Calculated properties

PBEsol on r²SCAN+rVV10 geometries run on Zr-substituted rutile TiO2 (1 Zr_Ti per 8-f.u. cell), (001)-oriented film under -2% epitaxial strain, C2/m symmetry, axes of the ideal rutile cell, a ≤ b (remark: not checked against measurements) finished: ⟨Z*aa⟩ of Ti = 6.27 e, avg. Ti Born effective charge (BEC, bb component) = 6.27 e, ⟨Z*cc⟩ of Ti = 7.35 e, ⟨Z*aa⟩ of Zr = 6.17 e, avg. Zr Born effective charge (BEC, bb component) = 6.17 e, ⟨Z*cc⟩ of Zr = 7.07 e
DD-PBE0 on HSE06 geometries run on 3C-SiC (F-43m), vacancy of C, 3C polytype, charge +1, spin 1/2, about Cs symmetry, nucleus: Si with 3 C at 1.86 to 1.90 Å, 3.22 Å from the atom with the most spin, mean of 2 alike (remark: the isotropic part lacks core polarization) finished: isotropic ²⁹Si hyperfine parameter A_iso = -115 MHz, A_dip(²⁹Si) (A∥ = A_iso + 2A_dip) = -16.6 MHz
r²SCAN+rVV10 run on anatase TiO2 supercell of 16 formula units with 2 Ti replaced by Sc and 1 O vacancy, lowest-energy configuration found, zero stress, space group Pm (remark: not checked against measurements) finished: calculated band-gap energy = 2.69 eV
PBEsol at r²SCAN's lattice run on HfO2 (Pca21), Si on Hf's site next to interstitial H, charge +1, C1 symmetry finished: bond length r(H–O) in the defect centre = 1.003 Å, d(H···O) from the defect H to the closest acceptor it faces = 1.713 Å, interatomic distance d_Si–O from the defect Si, averaged over 5 adjacent O atoms = 1.829 Å
r2SCAN run on sinoite (disilicon dinitride oxide), Al in an interstitial position finished: aluminum Bader net charge at a total defect charge of +3 = 2.54 e, aluminum Bader net charge at a total defect charge of +2 = 1.80 e, aluminum Bader net charge at a total defect charge of +1 = 0.96 e, aluminum Bader net charge at a total defect charge of -2 = 2.54 e, aluminum Bader net charge at a total defect charge of -3 = 2.54 e
ωB97M-V//ωB97X-D3(BJ) run on gaseous NbCl5(NH3), name: amminepentachloroniobium finished: Cl 3p component of the MO emptied upon vertical ionization = 100 %, r_rms of the orbital vacated on vertical ionisation = 2.4 Å
detailed balance with unit sticking on optB88-vdW//rev-vdW-DF2 run on SiH3I on Si-terminated tetragonal WSi2(112) (remark: the same calculation in rev-vdW-DF2 missed its lab check on binding energies) finished: log10(k_des/s⁻¹) at 200 °C = 10.3, log10(k_des/s⁻¹) at 300 °C = 11.1, log10(k_des/s⁻¹) at 400 °C = 11.7
PBE0-D3(BJ)/SMD//B3LYP-D4 run on the aqueous cleavage of the Si-N bond of SiH3-NHSiH3 (a cluster model of hydrogen-rich nitride or polysilazane) by HF2⁻, 3 further explicit waters, etchant at 1 mol/L, associative path (remark: this method missed its lab check; no saddle was found, so a constrained structure stands in for it) finished: Gibbs free energy of TS2 (Si–N bond cleavage) relative to the separated reactants at 25 °C = 11.2 kJ mol⁻¹
PBEsol ΔSCF on r²SCAN geometries run on β-silicon nitride, C substitutional on N next to a B substitutional on Si, charge +2, on the N site with 3 Si at 1.73 Å, atom: B with 3 N at 1.46 to 1.52 Å, part of the defect (remark: such values missed their lab check, which had only other elements) finished: B 1s XPS chemical shift vs. B on the Si site (q = -1) = 1.47 eV
ωB97M-V//ωB97X-D3(BJ) run on cleavage of free MoOI2⁺ into MoOI and I with the charge retained on the I fragment (remark: not checked against measurements; includes a large, rough spin-orbit shift) finished: energy change on dissociation at 0 K = 4.50 eV
r²SCAN on HSE06 geometries run on β-gallium(III) oxide, C substitutional on O, charge +3, spin 1/2, on the O site with 3 Ga at a mean 1.91 Å, about C1 symmetry, nucleus: Ga with 3 O at 1.81 to 1.86 Å and 1 C at 2.01 Å, 2.01 Å from the atom with the most spin (remark: this charge is never the stable one) finished: ⁶⁹Ga quadrupolar coupling constant CQ = -34.4 MHz, Voronoi atomic spin population ρ = 0.013 electrons
TASK on r²SCAN geometries run on Mg-substituted InAs (F-43m, In-site dopant fraction 6.25%, dopant concentration 1.1×10²¹ cm⁻³), periodic impurity array (q = 0), undoped r2SCAN+rVV10 latt. params., w/o SOC (remark: not checked against measurements) finished: E_VBM − EF = 0.271 eV, CBM position above EF = 1.116 eV
r²SCAN with HSE06 band edges run on zinc-blende GeSi, W substitutional on Ge, under the most favourable growth conditions for the dopant, Δμ_W = -0.93 eV and Δμ_Ge = 0 eV relative to the elemental phases (remark: not checked against measurements) finished: E_f(q = 0, EF = E_VBM) = 4.34 eV, E_f(q = -1, EF = E_VBM) = 5.12 eV, E_f(q = -2, EF = E_VBM) = 6.19 eV, formation energy ΔEf with the Fermi level at the center of the bandgap = 4.34 eV
ωB97X-D3(BJ) run on gas-phase ligand exchange Rh(C2H4)2Cp + AlCl3 → Rh(C2H4)2Cl + AlCpCl2 finished: relative entropy ΔS of the singlet TS in step 1 of 2 at 298 K and 1 bar (separated reactants as zero) = -194.8 J/(mol K), ZPE(TS) − ΣZPE(separated reactants) for step 1 of 2 on the singlet path = 1.3 kJ mol⁻¹
rev-vdW-DF2//r²SCAN+rVV10 run on pristine W(110), reaction [C9H15N2]* + Hf(NMe2)4 → NMe2* + [C9H15N2]Hf(NMe2)3* (Hf(NMe2)4 = tetrakis(dimethylamido)hafnium) at a full inhibitor layer of 1,3-diisopropylimidazol-2-ylidene (bound by IiPr → C9H15N2* + ½ H2; 1.3 per nm²), cell footprint 1.48 nm² (remark: not checked against measurements; from a constrained structure, not a true saddle) finished: energy of the transition state with respect to the separated reactants = 2.30 eV, activation energy from the adsorbed state = 3.22 eV
rev-vdW-DF2 run on Ti in place of one N atom in the top plane of the N-terminated ε-TaN(10-11) surface, titanium relaxes away from the ideal site (remark: this method missed its lab check on pure metals; magnetic, but relaxed without spin; reference state: metastable, as a structure with a displaced host atom lies over 1 eV lower) finished: E_segr from a like site at 4.8 Å depth to this site (negative if exothermic) = -5.74 eV
scalar-relativistic r²SCAN run on isolated neutral I–Bi atom pair, different orbitals for different spins, lowest state found finished: net unpaired electron count at an internuclear distance of 1 Å = 2, net unpaired electron count at an internuclear distance of 1.1 Å = 2, net unpaired electron count at an internuclear distance of 1.2 Å = 2, net unpaired electron count at an internuclear distance of 1.3 Å = 2, net unpaired electron count at an internuclear distance of 1.4 Å = 2, net unpaired electron count at an internuclear distance of 1.5 Å = 2
HSE06-D3(BJ)//r²SCAN+rVV10 run on GaN(10-10) (clean surface), etch step (*N)2(*NCl)GaCl → the surface without it + GaCl(g) (GaCl leaving; once the site has reacted with 1 Cl2), computational cell spanning 0.99 nm² in the surface plane (remark: not checked against measurements; a spin crossing wasn't calculated; it's only for a move to another site; the product is barely a minimum; the saddle may be that of another motion) finished: reverse barrier from the adsorbed products = 0.02 eV
ωB97M-V//ωB97X-D3(BJ) run on the gas-phase dissociation BN⁻ → N + B⁻, parent molecule: boron mononitride (remark: not checked against measurements) finished: energy change on dissociation at 0 K = 7.17 eV
LAK on r²SCAN geometries run on amorphous In-Ga-Zn-O (In:Ga:Zn = 5:1:6), O atom (bonded to 1 In and 3 Zn; 3.41 Å from the defect) at interstitial H (charge -1; as H on metal; nearest metals In at 1.8 Å, Zn at 2.2 Å, Zn at 2.5 Å, Zn at 3.2 Å and In at 3.3 Å) (remark: such values missed their lab check; a learned potential made the glass; usually not the lowest form at this charge) finished: C_Q (e²qQ/h) of ¹⁷O = 2.00 MHz
r2SCAN run on tetragonal (P42/nmc) Hf0.5Zr0.5O2 with Ce on 25% of the cation sites, stress-free, one quasi-random Hf12Zr12Ce8O64 cell (remark: the same calculation in r2SCAN+rVV10 missed its lab check; the tetragonal cell has distorted in this method) finished: relative energy with respect to the ferroelectric Pca2_1 phase = 4.6 meV per formula unit
HSE06 on r²SCAN geometries run on Si(111), with one H on each top Si atom, then modified (H replaced by Br: 2.6 per nm²), recoil ejection of Br from the surface, kick along the outward normal to the Br atom, which has 1 Br-Si bond to the surface and is outermost, 1.15 nm² cell at 0 K (remark: the same calculation in r2SCAN missed its lab check on differences between elements' cohesive energies) finished: energy required to fully detach neutral Br without re-optimisation of any atomic positions = 3.62 eV
r²SCAN + T-matrix and Boltzmann transport run on α-aluminum oxide, Pd substitutional on Al, defect charge +1, conc. 1E20 cm-3, w/o free-carrier scattering, directional avg. (remark: this method missed its lab check on dopants that give free carriers) finished: lattice thermal conductivity at 300 K with defect scattering from the mass difference only = 31.0 W/m·K
r2SCAN run on amorphous In-Ga-Zn-O (In:Ga:Zn = 1:1:2), In atom (with a share of the trapped electrons; neighbours O at 2.05, 2.12, 2.22 and 2.36 Å; nearest metal In at 2.74 Å; 2.78 Å from the defect) at interstitial H (charge -1; as a hydroxyl; nearest metals Ga at 2.4 Å, In at 2.7 Å, In at 2.8 Å, Zn at 3.0 Å and In at 3.0 Å) (remark: not checked against measurements; a learned potential made the glass; it may ionize in a larger cell; metals trap two of the electrons, and in HSE06 such forms are almost never as stable as charge +1; includes a lasting rearrangement of the glass; without the cell's charged background, about 0.2 eV higher per unit of positive charge; with the core hole its sign may differ) finished: In 1s binding energy shift in the initial-state approximation, relative to the In mean in the pristine film = 0.13 eV, initial-state In 1s core-level binding energy shift relative to the same atom in the defect-free structure = -0.04 eV